First-principles data

| Compound | Symmetry | Theory | Result |
|---|---|---|---|
| Fe₄Rh₃Pt₂ | #12 | r²SCAN | plasma frequency ω_p 4.21 eV; Fermi-surface rms average of v_F 4.17 ×10⁵ m/s; resistivity–mean free path product (ρλ) 15.1 ×10⁻¹⁶ Ω m²; minimum plasma energy ħω_p 3.81 eV; largest principal value of ω_p 4.76 eV; resistivity scaling figure of merit ρλ for the best axis 12.8 ×10⁻¹⁶ Ω m² |
| Ba₂Zn₂Si₃ | #63 | r²SCAN | plasma frequency ω_p 2.48 eV; Fermi-surface rms average of v_F 3.60 ×10⁵ m/s; resistivity–mean free path product (ρλ) 32.7 ×10⁻¹⁶ Ω m²; minimum plasma energy ħω_p 1.28 eV; largest principal value of ω_p 3.18 eV; resistivity scaling figure of merit ρλ for the best axis 23.2 ×10⁻¹⁶ Ω m² |
| Hf6MnGa2 | P-62m | r²SCAN | plasma frequency ω_p 2.18 eV; Fermi-surface rms average of v_F 2.18 ×10⁵ m/s; resistivity–mean free path product (ρλ) 24.6 ×10⁻¹⁶ Ω m²; minimum plasma energy ħω_p 1.46 eV; largest principal value of ω_p 3.15 eV; resistivity scaling figure of merit ρλ for the best axis 12.4 ×10⁻¹⁶ Ω m² |
| MgRhP | #62 | r²SCAN | plasma frequency ω_p 3.84 eV; Fermi-surface rms average of v_F 4.73 ×10⁵ m/s; resistivity–mean free path product (ρλ) 17.2 ×10⁻¹⁶ Ω m²; minimum plasma energy ħω_p 2.92 eV; largest principal value of ω_p 4.61 eV; resistivity scaling figure of merit ρλ for the best axis 11.7 ×10⁻¹⁶ Ω m² |
| ScMgAuAl | #216 | r²SCAN | plasma frequency ω_p 5.58 eV; Fermi-surface rms average of v_F 8.60 ×10⁵ m/s; resistivity–mean free path product (ρλ) 13.6 ×10⁻¹⁶ Ω m² |
| ZrVZn4 | F-43m | r²SCAN | plasma frequency ω_p 2.34 eV; Fermi-surface rms average of v_F 3.06 ×10⁵ m/s; resistivity–mean free path product (ρλ) 29.0 ×10⁻¹⁶ Ω m²; current spin polarization -51 % |
| Ho₅NiPb₃ | #193 | r²SCAN | plasma frequency ω_p 2.26 eV; Fermi-surface rms average of v_F 2.49 ×10⁵ m/s; resistivity–mean free path product (ρλ) 27.0 ×10⁻¹⁶ Ω m²; minimum plasma energy ħω_p 1.75 eV; largest principal value of ω_p 3.03 eV; resistivity scaling figure of merit ρλ for the best axis 17.2 ×10⁻¹⁶ Ω m² |
| LaCeVN4 | Cmcm | r²SCAN | plasma frequency ω_p 1.07 eV; Fermi-surface rms average of v_F 2.63 ×10⁵ m/s; resistivity–mean free path product (ρλ) 139 ×10⁻¹⁶ Ω m²; minimum plasma energy ħω_p 0.78 eV; largest principal value of ω_p 1.25 eV; resistivity scaling figure of merit ρλ for the best axis 121 ×10⁻¹⁶ Ω m² |
| Y₆SiAs₂Se₃ | #12 | r²SCAN | plasma frequency ω_p 4.09 eV; Fermi-surface rms average of v_F 7.64 ×10⁵ m/s; resistivity–mean free path product (ρλ) 23.1 ×10⁻¹⁶ Ω m²; minimum plasma energy ħω_p 3.85 eV; largest principal value of ω_p 4.23 eV; resistivity scaling figure of merit ρλ for the best axis 21.5 ×10⁻¹⁶ Ω m² |
| CoMn₂RuN₄ | #1 | r²SCAN | plasma frequency ω_p 1.83 eV; Fermi-surface rms average of v_F 1.77 ×10⁵ m/s; resistivity–mean free path product (ρλ) 28.0 ×10⁻¹⁶ Ω m²; minimum plasma energy ħω_p 1.37 eV; largest principal value of ω_p 2.16 eV; resistivity scaling figure of merit ρλ for the best axis 20.9 ×10⁻¹⁶ Ω m² |
| Zr3Ge | P42/n | r²SCAN | plasma frequency ω_p 1.50 eV; Fermi-surface rms average of v_F 1.34 ×10⁵ m/s; resistivity–mean free path product (ρλ) 32.2 ×10⁻¹⁶ Ω m²; minimum plasma energy ħω_p 1.35 eV; largest principal value of ω_p 1.76 eV; resistivity scaling figure of merit ρλ for the best axis 24.0 ×10⁻¹⁶ Ω m² |
| Fe₄Ge | #2 | r²SCAN | plasma frequency ω_p 4.69 eV; Fermi-surface rms average of v_F 5.22 ×10⁵ m/s; resistivity–mean free path product (ρλ) 13.5 ×10⁻¹⁶ Ω m²; minimum plasma energy ħω_p 4.42 eV; largest principal value of ω_p 4.89 eV; resistivity scaling figure of merit ρλ for the best axis 12.6 ×10⁻¹⁶ Ω m² |
| LaPd₄Cu₂Al | #166 | r²SCAN | plasma frequency ω_p 4.68 eV; Fermi-surface rms average of v_F 5.80 ×10⁵ m/s; resistivity–mean free path product (ρλ) 14.2 ×10⁻¹⁶ Ω m²; minimum plasma energy ħω_p 4.65 eV; largest principal value of ω_p 4.74 eV; resistivity scaling figure of merit ρλ for the best axis 13.9 ×10⁻¹⁶ Ω m² |
| YScZn₁₀ | #47 | r²SCAN | plasma frequency ω_p 4.95 eV; Fermi-surface rms average of v_F 6.97 ×10⁵ m/s; resistivity–mean free path product (ρλ) 14.7 ×10⁻¹⁶ Ω m²; minimum plasma energy ħω_p 4.61 eV; largest principal value of ω_p 5.54 eV; resistivity scaling figure of merit ρλ for the best axis 12.6 ×10⁻¹⁶ Ω m² |
| Ca₂YAgAu₂In₃ | #38 | r²SCAN | plasma frequency ω_p 3.88 eV; Fermi-surface rms average of v_F 4.63 ×10⁵ m/s; resistivity–mean free path product (ρλ) 18.0 ×10⁻¹⁶ Ω m²; minimum plasma energy ħω_p 3.08 eV; largest principal value of ω_p 5.03 eV; resistivity scaling figure of merit ρλ for the best axis 11.3 ×10⁻¹⁶ Ω m² |
| CeYbAl₂O₆ | #44 | r2SCAN+U | plasma frequency ω_p 0.18 eV; Fermi-surface rms average of v_F 0.11 ×10⁵ m/s; resistivity–mean free path product (ρλ) 182 ×10⁻¹⁶ Ω m²; minimum plasma energy ħω_p 0.11 eV; largest principal value of ω_p 0.25 eV; resistivity scaling figure of merit ρλ for the best axis 99.6 ×10⁻¹⁶ Ω m² |
| Ag₉Ge₂O₈I | #12 | r²SCAN | plasma frequency ω_p 0.49 eV; Fermi-surface rms average of v_F 1.93 ×10⁵ m/s; resistivity–mean free path product (ρλ) 492 ×10⁻¹⁶ Ω m²; minimum plasma energy ħω_p 0.43 eV; largest principal value of ω_p 0.52 eV; resistivity scaling figure of merit ρλ for the best axis 404 ×10⁻¹⁶ Ω m² |
| CaAuZnSi₂ | #119 | r²SCAN | plasma frequency ω_p 5.07 eV; Fermi-surface rms average of v_F 9.28 ×10⁵ m/s; resistivity–mean free path product (ρλ) 18.6 ×10⁻¹⁶ Ω m²; minimum plasma energy ħω_p 4.52 eV; largest principal value of ω_p 5.33 eV; resistivity scaling figure of merit ρλ for the best axis 17.6 ×10⁻¹⁶ Ω m² |
| Ti₃Ni₄Ga₂ | #164 | r²SCAN | plasma frequency ω_p 2.01 eV; Fermi-surface rms average of v_F 1.59 ×10⁵ m/s; resistivity–mean free path product (ρλ) 21.6 ×10⁻¹⁶ Ω m²; minimum plasma energy ħω_p 1.96 eV; largest principal value of ω_p 2.12 eV; resistivity scaling figure of merit ρλ for the best axis 20.8 ×10⁻¹⁶ Ω m² |
| LaTaNbGe₂ | #119 | r²SCAN | plasma frequency ω_p 3.59 eV; Fermi-surface rms average of v_F 5.62 ×10⁵ m/s; resistivity–mean free path product (ρλ) 22.7 ×10⁻¹⁶ Ω m²; minimum plasma energy ħω_p 2.08 eV; largest principal value of ω_p 4.14 eV; resistivity scaling figure of merit ρλ for the best axis 17.6 ×10⁻¹⁶ Ω m² |
| PtCu₂Au₂ | #65 | r²SCAN | plasma frequency ω_p 7.07 eV; Fermi-surface rms average of v_F 9.42 ×10⁵ m/s; resistivity–mean free path product (ρλ) 9.48 ×10⁻¹⁶ Ω m²; minimum plasma energy ħω_p 6.95 eV; largest principal value of ω_p 7.16 eV; resistivity scaling figure of merit ρλ for the best axis 8.95 ×10⁻¹⁶ Ω m² |
| Cu₅Si₂S₇ | #9 | r²SCAN | plasma frequency ω_p 1.28 eV; Fermi-surface rms average of v_F 1.39 ×10⁵ m/s; resistivity–mean free path product (ρλ) 46.3 ×10⁻¹⁶ Ω m²; minimum plasma energy ħω_p 1.05 eV; largest principal value of ω_p 1.49 eV; resistivity scaling figure of merit ρλ for the best axis 35.8 ×10⁻¹⁶ Ω m² |
| CaAg2Ge2 | I4/mmm | r²SCAN | plasma frequency ω_p 5.44 eV; Fermi-surface rms average of v_F 9.29 ×10⁵ m/s; resistivity–mean free path product (ρλ) 15.7 ×10⁻¹⁶ Ω m²; minimum plasma energy ħω_p 4.96 eV; largest principal value of ω_p 6.30 eV; resistivity scaling figure of merit ρλ for the best axis 12.0 ×10⁻¹⁶ Ω m² |
| V₃Pd₄ | #191 | r²SCAN | plasma frequency ω_p 4.43 eV; Fermi-surface rms average of v_F 3.56 ×10⁵ m/s; resistivity–mean free path product (ρλ) 9.97 ×10⁻¹⁶ Ω m²; minimum plasma energy ħω_p 4.36 eV; largest principal value of ω_p 4.56 eV; resistivity scaling figure of merit ρλ for the best axis 7.88 ×10⁻¹⁶ Ω m² |